## CH$_{2}$C(C)CH* → CH$_{2}$C(C)C* + H* on Ru(0001)
optB88-vdW//rev-vdW-DF2 results
remark: the same calculation in rev-vdW-DF2 missed its lab check
activation barrier from the adsorbed reactant: 0.85 eV